First-principles data

Q: What does scalar-relativistic r2SCAN give for a single gas-phase pair of neutral Al and Sb atoms (unrestricted formalism, lowest electronic state obtained)?
A: The difference between the numbers of majority- and minority-spin electrons at 1.2 Å is 0.00, the difference between the numbers of majority- and minority-spin electrons at 1.3 Å is 0.00, the difference between the numbers of majority- and minority-spin electrons at 1.4 Å is 0.00, the difference between the numbers of majority- and minority-spin electrons at 1.5 Å is 0.00, the difference between the numbers of majority- and minority-spin electrons at 1.6 Å is 0.00 and the difference between the numbers of majority- and minority-spin electrons at 1.8 Å is 0.00.

Q: What does scalar-relativistic LDA give for an isolated pair of neutral Sb and Pt atoms (lowest electronic state found, spin-unrestricted) (remark: unlike r2SCAN's)?
A: The difference between the numbers of majority- and minority-spin electrons at 1.2 Å is 1.

Task: estimate the scalar-relativistic LDA result for a single gas-phase pair of neutral I and Re atoms (unrestricted formalism, lowest electronic state obtained) (remark: unlike r2SCAN's).
Answer: difference between the numbers of majority- and minority-spin electrons at 0.6 Å 2 and difference between the numbers of majority- and minority-spin electrons at 2.4 Å 4

Task: estimate the scalar-relativistic MP2 result for a single gas-phase pair of neutral Y and Sn atoms (unrestricted formalism, lowest electronic state obtained) (remark: unlike r2SCAN's).
Answer: difference between the numbers of majority- and minority-spin electrons at 2.6 Å 3

Q: What does scalar-relativistic r2SCAN give for a single gas-phase pair of neutral Y and W atoms (unrestricted formalism, lowest electronic state obtained)?
A: The difference between the numbers of majority- and minority-spin electrons at 0.35 Å is 3, the difference between the numbers of majority- and minority-spin electrons at 0.4 Å is 1, the difference between the numbers of majority- and minority-spin electrons at 0.45 Å is 1, the difference between the numbers of majority- and minority-spin electrons at 0.5 Å is 1, the difference between the numbers of majority- and minority-spin electrons at 0.6 Å is 1 and the difference between the numbers of majority- and minority-spin electrons at 0.7 Å is 1.

Q: What does scalar-relativistic r2SCAN give for a single gas-phase pair of neutral Al and Tc atoms (unrestricted formalism, lowest electronic state obtained)?
A: The difference between the numbers of majority- and minority-spin electrons at 0.2 Å is 2, the difference between the numbers of majority- and minority-spin electrons at 0.25 Å is 2, the difference between the numbers of majority- and minority-spin electrons at 0.3 Å is 2, the difference between the numbers of majority- and minority-spin electrons at 0.35 Å is 2, the difference between the numbers of majority- and minority-spin electrons at 0.4 Å is 0.00 and the difference between the numbers of majority- and minority-spin electrons at 0.45 Å is 0.00.

Task: estimate the scalar-relativistic r2SCAN result for an isolated pair of neutral Si and Cl atoms (lowest electronic state found, spin-unrestricted).
Answer: difference between the numbers of majority- and minority-spin electrons at 0.125 Å 1, difference between the numbers of majority- and minority-spin electrons at 0.15 Å 1, difference between the numbers of majority- and minority-spin electrons at 0.2 Å 1, difference between the numbers of majority- and minority-spin electrons at 0.25 Å 1, difference between the numbers of majority- and minority-spin electrons at 0.3 Å 1 and difference between the numbers of majority- and minority-spin electrons at 0.35 Å 1

Q: What does scalar-relativistic r2SCAN give for an isolated pair of neutral Cl and Ca atoms (lowest electronic state found, spin-unrestricted) (remark: spin-contaminated, so the true ground state's may differ)?
A: The difference between the numbers of majority- and minority-spin electrons at 0.15 Å is 1, the difference between the numbers of majority- and minority-spin electrons at 0.25 Å is 1, the difference between the numbers of majority- and minority-spin electrons at 0.5 Å is 1 and the difference between the numbers of majority- and minority-spin electrons at 0.7 Å is 1.